Calculated properties

Compound & Space group & System & Functional & Remark & Result \\
\hline
beta-silicon nitride & P6$_3$/m & C–Al defect pair (CSi–AlSi), charge 0, C1 symmetry, local vibrational mode: the 2nd highest of 3 & PBEsol at r2SCAN's lattice & - & ν$_{harm}$ 1233 cm-1 \\
reaction Al(acac)* → Al* + acac* on Al-terminated θ-CuAl2(001) precovered with 10.9 O per nm² & - & 1.46 nm² cell, acac: acetylacetonate & RPBE//rev-vdW-DF2 & the layer has a lower arrangement that the search missed; the saddle has no imaginary mode on a rigid slab; the surface itself rearranges; counts from the reactant's rearranged layer; the top may be too high, as its layer is in a higher form than the reactant's; may include a further rebuilding of the surface; the barrier may be too low, as DFT didn't follow the whole path & difference in gas-referenced transition-state energy between the covered and clean surfaces (covered − clean) 0.72 eV \\
boron-doped HfO$_2$, monoclinic P21/c polymorph, 6.25% cation-site substitution, 1.56% of O sites vacant as compensation & - & stress-free, Hf$_{30}$B$_2$O$_{63}$ SQS supercell, one configuration & r2SCAN+rVV10 & - & mean Born dynamical charge of B 2.51 e; mean Born dynamical charge of Hf 5.08 e; mean Born dynamical charge of O -2.50 e \\
AsGaIn≡As• near Al$_2$O$_3$ on As-terminated In$_{0.5}$Ga$_{0.5}$As(001) & - & 1.3 Å into the In0.5Ga0.5As from interface 1, the upper As-terminated (001) face of In0.5Ga0.5As against Al2O3, total charge +1, reaction: As-H + H in a bond of the channel → bare As + H2 & HSE06 hybrid DFT & one path at one site in one model; the bonds that change differ from those named; not checked against measurements & activation energy of the reverse reaction 0.73 eV \\
the aqueous cleavage of the Si-O bond of Si(CH3)2(OH)-OSi(OH)3 (a cluster model of a low-k organosilicate) by HF & - & 3 further explicit waters, etchant at 1 mol/L, associative path & ωB97M-V/SMD//B3LYP-D4 & this method missed its lab check & free energy of the pre-reaction complex with respect to the isolated reactants at 25 °C 13.7 kJ mol⁻¹; free energy of the Si–F bond-forming transition state TS1 relative to the isolated reactants at 25 °C 84.6 kJ mol⁻¹; Gibbs free energy change for forming the intermediate adduct from the separated reactants at 25 °C 69.5 kJ mol⁻¹; ΔG(TS2, Si–O cleavage + H transfer) vs. separated reactants at 25 °C 76.4 kJ mol⁻¹; Gibbs free energy of the product complex relative to the separated reactants at 25 °C 7.4 kJ mol⁻¹ \\
TaSi$_2$ (tantalum disilicide) & P6$_2$22 & Mn diffusion via vacancies, replacing tantalum, with a tantalum-site vacancy as its partner & r2SCAN meta-GGA & this method missed its lab check; an upper bound; a lower path may be missing & activation energy of diffusion at a fixed vacancy concentration 5.64 eV \\
the gas-phase reaction ZrCp(OH)3 → ZrCp(OH)2 + OH & - & - & CCSD(T)//PBE0-D3(BJ) & not checked against measurements & bond dissociation enthalpy, ΔH_298 488.1 kJ mol⁻¹ \\
3C-silicon carbide & F-43m & Mg dopant on a C site (MgC), relaxed off-site Mg, interstitial–vacancy-like configuration, defect charge +4, excluding scattering by free electrons and holes & PBEsol (partly with r2SCAN force constants) + T-matrix and Boltzmann transport & the same calculation in r2SCAN missed its lab check on dopants that give free carriers; the defect's scattering is probably a little low; may not be converged in the phonon mesh; from a small supercell, whose images affect the defect strongly & κ$_{ph}$ (T = 300 K, n$_{def}$ = 1 × 10¹⁷ cm⁻³) 478 W m-1 K-1; lattice thermal conductivity (LTC) with 1 × 10^18 defects/cm^3 at T = 300 K 448 W m-1 K-1; k$_L$ (300 K, defect conc. 1e19 cm⁻³) 337 W m-1 K-1; k$_{ph}$ (300 K, defect conc. 1e20 cm⁻³) 164 W m-1 K-1 \\
Al-incorporated HfO$_2$/SiO$_2$ on Si(001) & - & O atom (bonded to 2 Si at 1.64 to 1.65 Å with an angle of 144°; 1.6 Å from the defect's centre; at the Si/SiO2 interface at the channel's lower face) at a Si dangling bond (backed by two Si and one O) (charge 0; spin moment 1 μB; 0.5 Å into the Si from the Si/SiO2 interface at the channel's lower face) in a stack & r2SCAN ΔSCF on HSE06 geometries & atoms' shifts narrowly missed their lab check; one small model of the interface; the mean of any spin-split line & O 1s core-level shift (CLS) referenced to the same atom in the defect-free cell -0.09 eV \\
amorphous indium-gallium oxide (1:1 In:Ga) & - & O atom (bonded to 2 In and 2 Ga; 3.54 Å from the defect) at an O vacancy holding one H (charge -1; as H on metal; the missing O was bonded to 3 In and 1 Ga; nearest metals In at 2.0 Å, Ga at 2.1 Å, In at 2.2 Å, In at 2.4 Å and Ga at 3.2 Å) & r2SCAN meta-GGA & not checked against measurements; a learned potential made the glass; it may ionize in a larger cell; metals trap two of the electrons, and in HSE06 such forms are almost never as stable as charge +1; without the cell's charged background, about 0.2 eV higher per unit of positive charge; with the core hole its sign may differ & ΔE$_B$(O 1s, initial state) with respect to the pristine-film O average 0.01 eV; O 1s binding energy shift without final-state effects, relative to the same atom in the absence of the defect -0.17 eV \\
c-indium oxide & - & Cu dopant on an In site (CuIn), In site symmetry S$_6$, defect charge 0, 2 unpaired e⁻, N$_{def}$ = 1e20 cm^-3 & HSE06 (partly with r2SCAN force constants) + T-matrix and Boltzmann transport & the same calculation in r2SCAN missed its lab check; leaves out scattering by the defect's spin or reorientation & κ$_L$ (300 K, boundary MFP 20 nm) 3.66 W m-1 K-1; κ$_L$ (300 K, boundary MFP 100 nm) 6.00 W m-1 K-1; κ$_L$ (300 K, boundary MFP 1000 nm) 9.95 W m-1 K-1 \\
CoSi$_2$ (cobalt disilicide) & - & {100}-microfaceted close-packed step (A step) on the (111) surface, structure: fluorite (C1), reconstruction: none, terrace termination: full Si-Co-Si layer, step height: one layer, vicinal surface: (112), terrace width: 8.7 Å, edge termination: third lowest in PBEsol energy at mid-range μ, least coordinated atom: Co (CN 4), Si deficiency relative to bulk and terraces: 1 per period, reported site: Co (CN 4, cutoff 2.76 Å) & DFT (PBEsol) & - & outward displacement from the bulk position normal to the vicinal surface -0.16 Å; average bond length change relative to bulk -2.9 %; occupied d-band center relative to the Fermi level -1.57 eV \\
third transition state in the aqueous cleavage of the Si-Ge bond of Si(OSiH3)3-GeH3 (a cluster model of SiGe under its native oxide) by F⁻ & - & 3 further explicit waters, etchant at 1 mol/L, associative path; at this point: Si-O forms & B3LYP-D4/C-PCM & - & Si–Ge distance to the leaving group 4.498 Å; absolute value of the imaginary frequency 127 cm-1; interatomic distance r(Si-O) for the developing bond 2.345 Å; angle between the incoming and leaving groups at the reaction center 65 deg \\
gaseous SnCl3Br & - & name: bromotrichlorotin & ωB97M-V without VV10//ωB97X-D3(BJ) & - & molecular dipole moment 0.54 D \\
the reaction CH2NH* → CH2* + NH* on Ru(10-11) & - & - & r2SCAN+rVV10//rev-vdW-DF2 & the same calculation in rev-vdW-DF2 missed its lab check & intrinsic activation energy of the surface step, from the adsorbed reactant 1.26 eV; E$_{TS}$ relative to the gas-phase reactant -1.43 eV \\
α-gallium nitride & - & Re dopant on a Ga site (ReGa), net magnetization 0 μB (q = +4), 1 μB (q = +3) & HISS & an unsure charge correction; this method missed its lab check & charge-state transition level (4+/3+) referenced to the VBM 0.38 eV; charge-state transition level (4+/3+) under the CBM 3.68 eV \\